{"formula": "cubic perovskite CaNiH₃", "case": "r2SCAN structure", "xc": "PBEsol + Boltzmann transport with a constant mean free path", "remark": "the same calculation in r2SCAN missed its lab check", "single-band carrier concentration at 295 K from the absolute value of the mean R_H [×10²² cm⁻³]": 4.00, "μ_Hall/ℓ (T = 295 K, MFP ℓ in nm) [cm²/(V s)]": 1.18}
{"formula": "pristine Cu(111)", "case": "reaction Hf(MeCp)2Me(OMe) → Hf(MeCp)2(OMe)* + Me* (Hf(MeCp)2Me(OMe) = methoxo(methyl)bis(methylcyclopentadienyl)hafnium) at a full inhibitor layer of acetic acid (bound by AcOH → C2H3O2* + ½ H2; 6.7 per nm²), 1.48 nm² cell", "xc": "optB88-vdW//r2SCAN+rVV10", "remark": "not checked against measurements; a product has no bond to the surface, and might desorb; the inhibitors move aside, over an unknown barrier", "reaction energy to the adsorbed products, relative to the separated reactants [eV]": 0.85}
{"formula": "gas-phase reaction Al(CH3CH(CH2)CH3)2(Me-amd) → Al(CH3CH(CH2)CH2)(Me-amd) + CH3CH(CH3)CH3", "case": "Me-amd: N,N'-dimethylacetamidinate", "xc": "r2SCAN+rVV10//PBE0-D3(BJ)", "remark": "not checked against measurements", "ΔH_298K of reaction [kJ/mol]": 91.0}
{"formula": "Si DB backed by three C atoms near the interface of SiO₂ with the polar faces of 4H-SiC, interface model 2", "case": "0.7 Å into the 4H-SiC from interface 1, the Si face, (0001), of 4H-SiC against SiO2, total charge 0, reaction: Si• + H2 → Si-H + H", "xc": "LC-ωPBE", "remark": "one path at one site in one model; the same calculation in HSE06 missed its lab check", "forward barrier height [eV]": 0.56, "backward barrier [eV]": 0.11, "reaction energy [eV]": 0.45}
{"formula": "α-quartz silicon(IV) oxide", "sg": "P3₂21", "case": "P_O", "xc": "DD-RSH-CAM", "remark": "the host's gap may be too wide; this method missed its lab check", "E(0/−1) - E_VBM [eV]": 7.05, "E_CBM - E(0/−1) [eV]": 3.87}
{"formula": "H_i in a-InGaZnO₄", "case": "168-atom sample no. 4", "xc": "HSE06 (relaxed in HSE06) + transition-state theory with r2SCAN prefactors", "remark": "a learned potential made the glass; the activation energy is too high, to judge by measurements; the highest saddle's energy is only estimated", "activation energy of the defect's diffusivity at charge +1, 100 to 400 °C [eV]": 1.46, "common logarithm of the pre-exponential diffusion constant D₀ in cm² s⁻¹, charge state +1, 100 to 400 °C": -0.2}
{"formula": "free-standing (001) slab of monoclinic (P21/c) ZrO₂ with 6 cation layers", "case": "in-plane lattice relaxed, with areas as cut, bare", "xc": "HSE06 on r2SCAN+rVV10 geometries", "remark": "not checked against measurements; the film left that phase as it relaxed, and what it became depends on the search", "slab energy in excess of the bulk crystal divided by the total area of both surfaces [J/m²]": 0.979, "total energy relative to the bulk m-phase (P21/c) [meV per cation]": 273.3, "magnitude of the vacuum potential step across the slab [eV]": 0.00}
{"formula": "gaseous Cu(acac)2⁺", "case": "cation of: bis(acetylacetonato)copper", "xc": "ωB97M-V//ωB97X-D3(BJ)", "remark": "a ground state's spin is unsure", "multiplicity of the most stable spin state": 3}